| Formula | Symmetry | Theory | Result | measured |
|---|---|---|---|---|
| sodium nickel trifluoride (NaNiF3) | Pm-3m | PBE+U | maximum local moment m_max 1.74 μ_B; magnetic polarization J 0.00 T; magnetic energy difference ΔE = E_other − EFM (lowest-energy other order) -59 meV per magnetic atom | NaNiF3 (perovskite, Pnma): ordered moment = 2.2 μB (for Ni, neutron diffraction); NaNiF3 (phase not stated): saturation moment per atom = 0.0118 μB (in a saturating field, 77 K, weak ferromagnetic moment of canted antiferromagnet) |
| Eu2Ni3Ir | P6_3/mmc | r2SCAN | maximum local moment m_max 6.77 μ_B; magnetic polarization J 1.49 T; magnitude of the spin polarization at the Fermi level 70 % | - |
| NbFe6Al6 | Immm | r2SCAN | maximum local moment m_max 2.20 μ_B; magnetic polarization J 0.81 T; magnitude of the spin polarization at the Fermi level 10 %; magnetic energy difference ΔE = E_other − EFM (lowest-energy other order) 6.2 meV per magnetic atom | - |
| MnOsIr3 | Cm | r2SCAN | maximum local moment m_max 3.40 μ_B; magnetic polarization J 0.00 T; magnitude of the spin polarization at the Fermi level 0.0 %; magnetic energy difference ΔE = E_other − EFM (lowest-energy other order) -95 meV per magnetic atom | - |